First-principles data

ordered Sn<sub>0.25</sub>Si<sub>0.5</sub>Ge<sub>0.25</sub>Se<sub>2</sub> in P2 by DFT (PBEsol) -> hole eff. mass (directional harmonic avg.) 1.496 m_e